Computed values

* HgCd3Se4 (Pmn21): r²SCAN+rVV10 shifted to the HSE06 gap calculated onset above band gap 0.04 eV, onset of direct absorption at 10 per μm 2.63 eV, direct absorption at 589 nm 7.3 per μm, efficiency of an ideal solar cell 0.5 μm thick by direct absorption 31.7 %